First-principles data

Crystal; Case; Method; Remark; ¹⁷O quadrupolar coupling constant C_Q [MHz]; EFG tensor asymmetry
melt-quenched amorphous InGaZnO4 (quench rate 270 K/ps); O atom (bonded to 2 Ga and 1 Zn at 1.85 to 1.95 Å), defect-free, quenched sample 1; r2SCAN; "such values missed their lab check; a learned potential made the glass"; 5.79; 0.44